With DFT-LDA, we obtain for indium orthoarsenate (space group Cmcm) a minimum optical phonon frequency ω_min at the Γ point (imaginary modes negative) of 86.96 cm^-1.